Simulation summary

Zn(C2H5)2 on bare Pd(111), coverage 0.95 per nm², reacted: split into ZnC2H5 (on Pd) and C2H5 (on Pd), 1 Zn-C bond opened
functional: vdW-DF2
minimum C-Pd distance between adsorbate C and surface Pd: 2.12 Å